First-principles data

Q: What does r2SCAN with HSE06 band edges give for the N interstitial (Nᵢ) in cubic Al₈SbAs₇ (space group F4̄3m) (an ordered alloy) (remark: a lower state may be missing; such peaks were too low in GaN)?
A: The emission peak if radiative (hole capture at charge -3) is 0.97 eV.

Task: estimate the r2SCAN with HSE06 band edges result for an Au-on-Te substitution in α-TeO<sub>2</sub> (space group P4<sub>1</sub>2<sub>1</sub>2, No. 92) (remark: such peaks were too low in GaN).
Answer: emission peak if radiative (hole capture at charge -2) 1.53 eV